Computed values

[RPBE//r2SCAN+rVV10] W(110) + (2×1)-O(3-fold hollow) at θ = 1/2, reaction MoO2Cl2 → MoO2Cl* + Cl*, 1.13 nm² surface unit cell (remark: not checked against measurements; a structure isn't fully relaxed; other bonds change too): reaction energy to the adsorbed products relative to the separated reactants (annealed surface) = -0.59 eV
[r2SCAN+rVV10] wz-CoO(0001) with 5.7 bridging OH nm⁻², as a model of the native oxide on cobalt, reaction Ru(tmm)(CO)3 → Ru(tmm)(CO)2* + CO (Ru(tmm)(CO)3 = tricarbonyl(trimethylenemethane)ruthenium) at a full inhibitor layer of ethanol (bound by EtOH + OH* → C2H5O* + H2O; 5.7 per nm²), less one molecule per cell,, 1.40 nm² surface unit cell (remark: not checked against measurements): reaction energy from the separated reactants to the adsorbed products = 1.90 eV, reaction energy to the fully separated products, referenced to the separated reactants = 1.91 eV
[HSE06-D3(BJ)//r2SCAN+rVV10] α-cristobalite SiO2(101) surface with 4.9 OCH3 groups per nm², reaction MoOCl4 → MoOCl4* (with its Mo=O added across a bond of the surface's Si, which opens), 1.63 nm² surface unit cell (remark: not checked against measurements): reaction energy from the separated reactants to the adsorbed products = 1.02 eV
[rev-vdW-DF2//r2SCAN+rVV10] amorphous HfO2 surface with an OH density of 6.7 nm⁻², reaction O-H* + HfCp(NMe2)3 → O-Hf(C5H5)(NMe2)2* + HNMe2 (HfCp(NMe2)3 = (cyclopentadienyl)tris(dimethylamido)hafnium) at a full inhibitor layer of 1,2,4-triazole (bound by triazole + OH* → C2H2N3* + H2O; 4.2 per nm²), 1.19 nm² surface unit cell (remark: not checked against measurements; a surface atom is drawn up, over an unknown barrier; one patch of a glass that a learned potential made): reaction energy from the separated reactants to the adsorbed products = -0.27 eV, reaction energy to the fully separated products, referenced to the separated reactants = 0.23 eV
[optB88-vdW//r2SCAN+rVV10] Si0.5Ge0.5(100), with OH on each dimer's Si and H on its Ge, on alternate sides of the row, reaction MoO2Cl2 → MoOCl2(H)* + O* (in which the surface's Si-Ge bond parts, with what it took from the surface in brackets) at a full inhibitor layer of (dimethylamino)trimethylsilane (bound by SiMe3(NMe2) + H* → SiC3H9* + C2H7N; 3.3 per nm²), 1.22 nm² cell (remark: not checked against measurements; one random arrangement of the alloy; other bonds change too): reaction energy from the separated reactants to the adsorbed products = 0.29 eV
[optB88-vdW//r2SCAN+rVV10] β-Si3N4(0001) surface with OH and NH densities of 6.0 and 6.0 nm⁻², respectively, reaction N-H* + Ru(C6H6)(chd) → N-Ru(chd)(C6H6·H)* (Ru(C6H6)(chd) = (benzene)(1,3-cyclohexadiene)ruthenium), 1.50 nm² surface unit cell (remark: not checked against measurements; other bonds change too; the path runs on past a lower product; the slab has a lower form): reaction energy from the separated reactants to the adsorbed products = 2.09 eV
[RPBE//r2SCAN+rVV10] bare C54 TiSi2(001) surface, reaction C2H5O* → C2H5* + O* at a full inhibitor layer of ethanol (bound by EtOH → C2H5O* + H*; 5.1 per nm²), 1.57 nm² surface unit cell (remark: r2SCAN+rVV10 missed its lab check on layers' densities and losses; other bonds change too; the products may lie far above their lowest places; the slab has a lower form): ΔE_r (products adsorbed on the surface) = 0.45 eV
[RPBE//r2SCAN+rVV10] bare Cu(100), reaction Ru(EtCp)2 → Ru(EtCp)* + EtCp* (Ru(EtCp)2 = bis(ethylcyclopentadienyl)ruthenium), 1.01 nm² cell (remark: not checked against measurements): reaction energy to the adsorbed products relative to the separated reactants (annealed surface) = 1.21 eV